DFT results

According to the study of doping limits (r²SCAN+rVV10, against HSE06's band edges), CuAu-I AlGaAs2 has an n-type doping limit (E_CBM − E_F) of -0.23 eV and a p-type pinning energy relative to the VBM of -0.51 eV.
According to the study of doping limits (r²SCAN+rVV10, against HSE06's band edges), AlCu2BS4 (I-4) has an n-type doping limit (E_CBM − E_F) of 1.46 eV, a p-type pinning energy relative to the VBM of -0.27 eV and a higher of the two doping limits, each measured into the gap from its band edge of 1.46 eV.
At the the study of doping limits (r²SCAN+rVV10, against HSE06's band edges) level, Sr3B2O6 (R-3c) shows an n-type doping limit (E_CBM − E_F) of 0.77 eV, a p-type pinning energy relative to the VBM of 0.42 eV and a lower of the n-type and p-type doping limits of 0.42 eV.
At the the study of doping limits (r²SCAN, against HSE06's band edges) level, brownmillerite In2Ba2O5 shows an n-type doping limit (E_CBM − E_F) of -0.32 eV, a p-type pinning energy relative to the VBM of 0.23 eV and a lower of the n-type and p-type doping limits of -0.32 eV.
At the the study of doping limits (r²SCAN, against HSE06's band edges) level, Bi2ErO4I (P4/mmm) shows an n-type doping limit (E_CBM − E_F) of -0.32 eV and a p-type pinning energy relative to the VBM of 0.36 eV.
According to the study of doping limits (r²SCAN, against HSE06's band edges), BeCd4S5 (I-4) has an n-type doping limit (E_CBM − E_F) of -0.47 eV, a p-type pinning energy relative to the VBM of 0.03 eV and a higher of the two doping limits, each measured into the gap from its band edge of 0.03 eV.
According to the study of doping limits (r²SCAN, against HSE06's band edges), Zn4CdSe4S (Imm2) has an n-type doping limit (E_CBM − E_F) of -0.261 eV and a p-type pinning energy relative to the VBM of -0.32 eV.
According to the study of doping limits (r²SCAN, against HSE06's band edges), ZnAg2SiTe4 (I-4) has an n-type doping limit (E_CBM − E_F) of 0.76 eV, a p-type pinning energy relative to the VBM of -0.05 eV and a lower of the n-type and p-type doping limits of -0.05 eV.
According to the study of doping limits (r²SCAN, against HSE06's band edges), Cu9SbAs2S12 (I-42m) has an n-type doping limit (E_CBM − E_F) of -0.01 eV and a p-type pinning energy relative to the VBM of -1.16 eV.
At the the study of doping limits (r²SCAN, against HSE06's band edges) level, Ga4CdAs4S (R3m) shows an n-type doping limit (E_CBM − E_F) of -0.18 eV and a p-type pinning energy relative to the VBM of -0.23 eV.
At the the study of doping limits (r²SCAN, against HSE06's band edges) level, pyrochlore Hf2La2O7 (Fd-3m) shows an n-type doping limit (E_CBM − E_F) of 0.812 eV and a p-type pinning energy relative to the VBM of 1.17 eV.
At the the study of doping limits (r²SCAN, against HSE06's band edges) level, BaAl4Se7 (Pmn21) shows an n-type doping limit (E_CBM − E_F) of 1.04 eV, a p-type pinning energy relative to the VBM of 0.05 eV and a higher of the two doping limits, each measured into the gap from its band edge of 1.04 eV.
According to the study of doping limits (r²SCAN, against HSE06's band edges), Ba2CN2F2 (P-3m1) has an n-type doping limit (E_CBM − E_F) of 0.15 eV.
According to the study of doping limits (r²SCAN+rVV10, against HSE06's band edges), HgAg2GeS4 (Pc) has an n-type doping limit (E_CBM − E_F) of 0.33 eV and a p-type pinning energy relative to the VBM of 0.44 eV.
At the the study of doping limits (r²SCAN, against HSE06's band edges) level, Cu2AgSbS4 (I-42m) shows an n-type doping limit (E_CBM − E_F) of 0.03 eV and a p-type pinning energy relative to the VBM of -0.72 eV.
According to the study of doping limits (r²SCAN+rVV10, against HSE06's band edges), Zn2HgSeS2 (Cmc2_1) has an n-type doping limit (E_CBM − E_F) of 0.05 eV and a p-type pinning energy relative to the VBM of -0.28 eV.